r2SCAN+U gives Np(SeO₃)₂ (space group P2₁/c) a mean Bader charge (Np) of 2.70 e, a mean Bader charge (Se) of 2.13 e and a mean Bader charge (O) of -1.16 e. r2SCAN+U+rVV10 predicts that BaMnSn₂Br₈ (space group P-1) has a mean Bader charge (Ba) of 1.60 e, a mean Bader charge (Mn) of 1.35 e, a mean Bader charge (Sn) of 1.18 e and a mean Bader charge (Br) of -0.67 e. r2SCAN meta-GGA gives Zr2S (space group Pnnm) a mean Bader charge (Zr) of 0.82 e and a mean Bader charge (S) of -1.64 e. r2SCAN meta-GGA gives Sr₂MgZn₃Si₄ (space group P-4m2) a mean Bader charge (Sr) of 1.37 e, a mean Bader charge (Mg) of 1.55 e, a mean Bader charge (Zn) of -0.06 e and a mean Bader charge (Si) of -1.03 e. r2SCAN meta-GGA predicts that CaAcAsH₂ (space group Cmcm) has a mean Bader charge (Ca) of 1.40 e, a mean Bader charge (Ac) of 1.93 e, a mean Bader charge (As) of -1.87 e and a mean Bader charge (H) of -0.73 e. r2SCAN+U gives NiCrTeO₆ (space group P-31c) a mean Bader charge (Ni) of 1.44 e, a mean Bader charge (Cr) of 2.08 e, a mean Bader charge (Te) of 3.42 e and a mean Bader charge (O) of -1.16 e. r2SCAN meta-GGA predicts that Mn₂Pt₉As (space group P4/mmm) has a mean Bader charge (Mn) of 1.13 e, a mean Bader charge (Pt) of -0.31 e and a mean Bader charge (As) of 0.50 e. r2SCAN meta-GGA predicts that Rb4TlAc3O8 (space group R-3m) has a mean Bader charge (Rb) of 0.81 e, a mean Bader charge (Tl) of 1.38 e, a mean Bader charge (Ac) of 2.18 e and a mean Bader charge (O) of -1.40 e. r2SCAN meta-GGA gives Li2ZrP2 (space group P-3m1) a mean Bader charge (Li) of 0.86 e, a mean Bader charge (Zr) of 1.93 e and a mean Bader charge (P) of -1.82 e. r2SCAN meta-GGA predicts that MnTiNbSe₄ (space group P1) has a mean Bader charge (Mn) of 1.15 e, a mean Bader charge (Ti) of 1.54 e, a mean Bader charge (Nb) of 1.41 e and a mean Bader charge (Se) of -1.03 e. r2SCAN meta-GGA predicts that ScGaF₆ (space group Fm-3m) has a mean Bader charge (Sc) of 2.30 e, a mean Bader charge (Ga) of 2.26 e and a mean Bader charge (F) of -0.76 e. r2SCAN meta-GGA predicts that Rh₂CrSb (space group I4/mmm) has a mean Bader charge (Rh) of -0.62 e, a mean Bader charge (Cr) of 0.91 e and a mean Bader charge (Sb) of 0.34 e. r2SCAN meta-GGA predicts that Sr4Ge3Si (space group Pmm2) has a mean Bader charge (Sr) of 1.30 e, a mean Bader charge (Ge) of -1.32 e and a mean Bader charge (Si) of -1.25 e. r2SCAN meta-GGA predicts that LaCuGe (space group P6₃/mmc) has a mean Bader charge (La) of 1.56 e, a mean Bader charge (Cu) of -0.39 e and a mean Bader charge (Ge) of -1.17 e. r2SCAN meta-GGA gives SrSc₄ (space group I4/mmm) a mean Bader charge (Sr) of 0.91 e. r2SCAN+rVV10 predicts that C₁₂H₁₂Br₂CdN₂ (space group C2/c) has a mean Bader charge (N) of -1.33 e, a mean Bader charge (H) of 0.07 e, a mean Bader charge (Cd) of 1.15 e, a mean Bader charge (C) of 0.16 e and a mean Bader charge (Br) of -0.63 e. r2SCAN meta-GGA predicts that monoclinic Ga₂S₃ (space group Cc) has a mean Bader charge (Ga) of 1.32 e and a mean Bader charge (S) of -0.88 e. r2SCAN+U predicts that Li₆Ce₄F₁₉ (space group I23) has a mean Bader charge (Li) of 0.91 e, a mean Bader charge (Ce) of 2.51 e and a mean Bader charge (F) of -0.82 e. r2SCAN meta-GGA predicts that CuGaCr₄Se₈ (space group F-43m) has a mean Bader charge (Cu) of 0.48 e, a mean Bader charge (Ga) of 1.10 e, a mean Bader charge (Cr) of 1.26 e and a mean Bader charge (Se) of -0.83 e. r2SCAN+rVV10 gives Cs2CoPt2Se4 (space group Fmmm) a mean Bader charge (Cs) of 0.79 e, a mean Bader charge (Co) of 0.54 e, a mean Bader charge (Pt) of -0.11 e and a mean Bader charge (Se) of -0.48 e. r2SCAN meta-GGA predicts that Cu₆AgGa (space group P-6m2) has a mean Bader charge (Cu) of 0.00 e, a mean Bader charge (Ag) of -0.18 e and a mean Bader charge (Ga) of 0.21 e. r2SCAN meta-GGA predicts that K3Lu(PO4)2 (space group P21/m) has a mean Bader charge (K) of 0.86 e, a mean Bader charge (Lu) of 2.32 e, a mean Bader charge (P) of 3.86 e and a mean Bader charge (O) of -1.58 e. r2SCAN meta-GGA predicts that Y₄CuPSe₂ (space group P2/m) has a mean Bader charge (Y) of 1.72 e, a mean Bader charge (Cu) of -1.79 e, a mean Bader charge (P) of -2.05 e and a mean Bader charge (Se) of -1.53 e. r2SCAN+U+rVV10 gives BaHgMnCl₄ (space group P2₁/m) a mean Bader charge (Ba) of 1.61 e, a mean Bader charge (Hg) of 0.02 e, a mean Bader charge (Mn) of 1.37 e and a mean Bader charge (Cl) of -0.75 e. r2SCAN meta-GGA gives WMn2 (space group P63/mmc) a mean Bader charge (W) of 0.03 e and a mean Bader charge (Mn) of -0.02 e. r2SCAN meta-GGA gives LaIrAuAl5 (space group Imm2) a mean Bader charge (La) of 1.55 e, a mean Bader charge (Ir) of -4.70 e, a mean Bader charge (Au) of -3.55 e and a mean Bader charge (Al) of 1.34 e. r2SCAN meta-GGA gives MnNi4Ga3 (space group R-3m) a mean Bader charge (Mn) of 0.68 e, a mean Bader charge (Ni) of -0.39 e and a mean Bader charge (Ga) of 0.29 e. r2SCAN meta-GGA predicts that Ta₂NbFe₈Al (space group P3m1) has a mean Bader charge (Ta) of 0.84 e, a mean Bader charge (Nb) of 0.92 e, a mean Bader charge (Fe) of -0.45 e and a mean Bader charge (Al) of 1.04 e. r2SCAN meta-GGA predicts that Zr3NbPd2 (space group P4/mmm) has a mean Bader charge (Zr) of 1.21 e, a mean Bader charge (Nb) of -0.72 e and a mean Bader charge (Pd) of -1.46 e. r2SCAN meta-GGA gives γ''-NbNi3 (space group I4/mmm) a mean Bader charge (Nb) of 1.25 e and a mean Bader charge (Ni) of -0.42 e. r2SCAN meta-GGA gives NiPtCu (space group Imm2) a mean Bader charge (Ni) of 0.33 e, a mean Bader charge (Pt) of -0.58 e and a mean Bader charge (Cu) of 0.26 e. r2SCAN meta-GGA predicts that Ag₂HfAs₂O₆ (space group C2/m) has a mean Bader charge (Ag) of 0.39 e, a mean Bader charge (Hf) of 2.80 e, a mean Bader charge (As) of 1.99 e and a mean Bader charge (O) of -1.26 e.